Calculated properties

Calculations on In<sub>2</sub>AgNiPd (P3m1) with DFT (r2SCAN) yield a calculated band-gap energy of 0.00 eV.
With r²SCAN+rVV10, we obtain for NiSe5SF2 (P1) a m<sub>e</sub>* of 1.09 m_e.
With hybrid DFT (HSE06), we obtain for the (100) surface of CrB-type TiB (thickness t = 4.9 Å) a WF of 3.93 eV.
With hybrid DFT (HSE06), we obtain for Co<sub>2</sub>B<sub>2</sub>O<sub>5</sub> (P-1) a cell parameter a of 3.185 Å, a b-axis length of 6.163 Å and a unit-cell edge length c of 9.251 Å.
Calculations on Ga<sub>3</sub>NbTi<sub>4</sub> (I4/mcm) with DFT-PBEsol (remark: without LO-TO splitting) yield an ω<sub>max</sub>(Γ) of 301 cm⁻¹.
Calculations on MoNb<sub>2</sub>Ti<sub>4</sub> (P-1) with DFT-PBEsol yield an atomic volume of 16.5 Å³/atom.
Calculations on a neutral vacant sulfur site (Va_S) in Pt3SSe4Te (P3m1) (36-atom simulation cell, with respect to the elemental phases) with DFT (r2SCAN) (remark: doubtful: it includes the strain energy of another functional's geometry) yield an E<sub>form</sub> of 1.26 eV.
With hybrid DFT (HSE06), we obtain for an Au<sub>Co</sub> center (site 1 of 3) in Co<sub>5</sub>Hf<sub>2</sub>B<sub>4</sub> (Fmmm) (on 1 of 15 sublattice sites) a substitutional energy of 2.50 eV.
Calculations on LaMg<sub>8</sub> (I4/mmm) with DFT (LDA) yield a calculated band-gap energy of 0.00 eV.
With r²SCAN+D4, we obtain for AlAgTeSe (I2<sub>1</sub>2<sub>1</sub>2<sub>1</sub>) (remark: doubtful) a harmonic mean of the directional hole effective masses of 0.500 m_e.
With SCAN+rVV10, we obtain for a Zr<sub>Hf</sub> center (site 3 of 3) in Mo<sub>2</sub>NbHf<sub>3</sub>N<sub>6</sub> (R3) (on 1 of 12 sublattice sites) a density of states within about 0.4 eV of the Fermi energy of 0.266 states/eV per atom.
With DFT (r2SCAN), we obtain for a neutral H<sub>i</sub> center in Al<sub>2</sub>Ga<sub>3</sub>InN<sub>6</sub> (C222) (24-atom host supercell, chemical potentials taken from the elemental phases) an E<sub>form</sub> of 3.07 eV.